Calculated properties

At the r²SCAN+U level, hexagonal NiO [No. 194] shows a maximal altermagnetic spin-splitting energy of 0.15 eV and an energy of the lowest non-altermagnetic order relative to the lowest altermagnetic order of 11.2 meV per magnetic atom. At the r²SCAN0 level, alpha-quartz SiO2 [P3221] shows a formation energy per atom of -3.10 eV atom⁻¹. As measured, SiO2 (P3221) has a formation enthalpy of -910.9 kJ/mol (low quartz (α-quartz), 298 K).